Simulation summary

According to DFT (r2SCAN), MoRh2Zn (P4/mmm, no. 123) has an absorptive part ε2 of the interband dielectric function averaged from 800 to 2500 nm of 36.

According to DFT (r2SCAN), Nb5P4 (I4/m, no. 87) has an absorptive part ε2 of the interband dielectric function averaged from 800 to 2500 nm of 37.

At the DFT (r2SCAN) level, BaPdPt (Imma, no. 74) shows an absorptive part ε2 of the interband dielectric function averaged from 800 to 2500 nm of 20.

At the DFT (r2SCAN) level, ordered Mg1.5Hg1.5Pd (P-62m, no. 189) shows an absorptive part ε2 of the interband dielectric function averaged from 800 to 2500 nm of 64.

According to DFT (r2SCAN), Mn2VAl (P4/mmm) has an absorptive part ε2 of the interband dielectric function averaged from 800 to 2500 nm of 24.

At the DFT (r2SCAN) level, Pt3Sb (I4/mmm, no. 139) shows an absorptive part ε2 of the interband dielectric function averaged from 800 to 2500 nm of 25.

At the DFT (r2SCAN) level, LaIr2SnSb (P4/nmm, no. 129) shows an absorptive part ε2 of the interband dielectric function averaged from 800 to 2500 nm of 31.

According to DFT (r2SCAN), YHfPt4Si2 (Amm2, no. 38) has an absorptive part ε2 of the interband dielectric function averaged from 800 to 2500 nm of 16.

According to DFT (r2SCAN), LaTi2Rh2 (I4/mmm, no. 139) has an absorptive part ε2 of the interband dielectric function averaged from 800 to 2500 nm of 32.

At the DFT (r2SCAN) level, MnNiSi (P-62m) shows an absorptive part ε2 of the interband dielectric function averaged from 800 to 2500 nm of 33.

At the DFT (r2SCAN) level, Hf2PdCu3 (P4mm, no. 99) shows an absorptive part ε2 of the interband dielectric function averaged from 800 to 2500 nm of 22.

At the DFT (r2SCAN) level, Sr2Au9Bi (R-3m, no. 166) shows an absorptive part ε2 of the interband dielectric function averaged from 800 to 2500 nm of 39.

At the DFT (r2SCAN) level, CrIrPt2 (P4/mmm, no. 123) shows an absorptive part ε2 of the interband dielectric function averaged from 800 to 2500 nm of 41.

At the r2SCAN+rVV10 level, Pd2TiTe6 (C2/m, no. 12) shows an absorptive part ε2 of the interband dielectric function averaged from 800 to 2500 nm of 23.

At the DFT (r2SCAN) level, Ta5Ga2Sn (Fmmm, no. 69) shows an absorptive part ε2 of the interband dielectric function averaged from 800 to 2500 nm of 32.

At the DFT (r2SCAN) level, Mg4Au5Zn (P4/mmm) shows an absorptive part ε2 of the interband dielectric function averaged from 800 to 2500 nm of 26.

At the DFT (r2SCAN) level, Au2RhIn (P4/mmm, no. 123) shows an absorptive part ε2 of the interband dielectric function averaged from 800 to 2500 nm of 25.

According to DFT (r2SCAN), VRh2Ir8 (C2/m) has an absorptive part ε2 of the interband dielectric function averaged from 800 to 2500 nm of 103.

According to DFT (r2SCAN), SrTiPt2Al (I-4m2, no. 119) has an absorptive part ε2 of the interband dielectric function averaged from 800 to 2500 nm of 25.

According to DFT (r2SCAN), C40 NbSi2 (P6222) has an absorptive part ε2 of the interband dielectric function averaged from 800 to 2500 nm of 15.

According to DFT (r2SCAN), SrTcPH (P4/nmm, no. 129) has an absorptive part ε2 of the interband dielectric function averaged from 800 to 2500 nm of 9.0.

At the DFT (r2SCAN) level, La2IrPt (P-3m1, no. 164) shows an absorptive part ε2 of the interband dielectric function averaged from 800 to 2500 nm of 20.

At the DFT (r2SCAN) level, YRh2IrGa4 (R-3m, no. 166) shows an absorptive part ε2 of the interband dielectric function averaged from 800 to 2500 nm of 24.

According to DFT (r2SCAN), SrRu2Si2 (Fddd, no. 70) has an absorptive part ε2 of the interband dielectric function averaged from 800 to 2500 nm of 24.

At the DFT (r2SCAN) level, Rh2ZrGa (I4/mmm, no. 139) shows an absorptive part ε2 of the interband dielectric function averaged from 800 to 2500 nm of 15.

At the DFT (r2SCAN) level, Zr2O (Pnnm, no. 58) shows an absorptive part ε2 of the interband dielectric function averaged from 800 to 2500 nm of 27.

According to DFT (r2SCAN), La2MgNi4Sb3 (P-4m2, no. 115) has an absorptive part ε2 of the interband dielectric function averaged from 800 to 2500 nm of 24.

According to DFT (r2SCAN), Ti3PtGa2 (P4/mmm) has an absorptive part ε2 of the interband dielectric function averaged from 800 to 2500 nm of 31.

At the DFT (r2SCAN) level, Sc5Si2Sb2 (Cmce) shows an absorptive part ε2 of the interband dielectric function averaged from 800 to 2500 nm of 20.

At the DFT (r2SCAN) level, La2Pt6ZnP (Pmmn, no. 59) shows an absorptive part ε2 of the interband dielectric function averaged from 800 to 2500 nm of 38.

At the DFT (r2SCAN) level, Zr6CuP2 (P-62m, no. 189) shows an absorptive part ε2 of the interband dielectric function averaged from 800 to 2500 nm of 30.

According to DFT (r2SCAN), BaCu2Sn2 (C2/m, no. 12) has an absorptive part ε2 of the interband dielectric function averaged from 800 to 2500 nm of 16.